First-principles data

## SnGeSi₆ (space group Pm), -0.75% uniaxial strain along [010]
PBEsol results
lattice parameter a: 6.858 Å
b: 3.930 Å
unit-cell parameter c: 6.871 Å
mass density: 3.425 g/cm³
nearest-neighbor distance averaged over all atoms: 2.380 Å
shortest center-to-vertex distance in the Ge coordination polyhedron: 2.395 Å

## ZrMoS₄ (space group P6̄m2), -1.6% biaxial strain in the (0001) plane
PBE+D3(BJ) results
lattice parameter a: 3.284 Å
unit-cell parameter c: 12.09 Å
mass density: 4.638 g/cm³
nearest-neighbor distance averaged over all atoms: 2.471 Å
shortest center-to-vertex distance in the Zr coordination polyhedron: 2.512 Å
largest Zr–ligand distance in the first coordination shell: 2.512 Å

## Bi₂Br₃I₃, two-dimensional crystal
PBE results
lattice parameter a: 7.596 Å
b: 13.18 Å
nearest-neighbor distance averaged over all atoms: 2.973 Å
out-of-plane distance between the outermost atoms: 3.772 Å
shortest center-to-vertex distance in the Br coordination polyhedron: 2.896 Å
largest Br–ligand distance in the first coordination shell: 2.944 Å

## fluorite-type LaH₂
PBEsol results
lattice parameter a: 5.592 Å
mass density: 5.354 g/cm³
nearest-neighbor distance averaged over all atoms: 2.421 Å
lab value: a = 5.667 Å (fluorite, X-ray diffraction), density = 5.14 g/cm³ (fcc)

## CoNi2Cu2 (space group R3m), -1.5% biaxial strain in the (0001) plane
r2SCAN results
lattice parameter a: 2.439 Å
unit-cell parameter c: 31.09 Å
mass density: 9.433 g/cm³
nearest-neighbor distance averaged over all atoms: 2.439 Å
shortest center-to-vertex distance in the Cu coordination polyhedron: 2.439 Å
largest Cu–ligand distance in the first coordination shell: 2.550 Å

## GeSi3O8 (space group P-4)
PBE results
lattice parameter a: 5.005 Å
unit-cell parameter c: 7.462 Å
mass density: 2.531 g/cm³
nearest-neighbor distance averaged over all atoms: 1.639 Å

## SrHoMn₄O₇ (space group Cmc2₁)
PBE+U results
lattice parameter a: 6.342 Å
b: 11.47 Å
unit-cell parameter c: 10.70 Å

## TiSnS₂Se₂ (space group P3m1)
PBE+D3(BJ) results
lattice parameter a: 3.604 Å
unit-cell parameter c: 11.71 Å
mass density: 4.897 g/cm³
nearest-neighbor distance averaged over all atoms: 2.545 Å